## ZrSiC2 [P3m1]
PET-MAD-S 1.6 (machine-learned potential) results
C44: 52.56 GPa
Poisson's ratio from the Hill-averaged bulk and shear moduli: 0.286
isotropic aggregate VP: 7.855 km/s
isotropic aggregate VS: 4.301 km/s
Debye temperature ΘD from the average sound velocity: 601.5 K

## Fe3InO6 [R3]
PET-OMat-S (machine-learned potential) results
C44: 65.28 GPa
Poisson's ratio from the Hill-averaged bulk and shear moduli: 0.323
isotropic aggregate VP: 6.862 km/s
isotropic aggregate VS: 3.511 km/s
Debye temperature ΘD from the average sound velocity: 523.2 K